Computed values

crystal; symmetry; functional; result
RbCuCoF6; P1, No. 1; r2SCAN+U; computed E_g^dir 0.68 eV
Sc5Nb3Fe6Be9Al; R3m, No. 160; r2SCAN; total magnetic moment per atom 0.32 Bohr magnetons per atom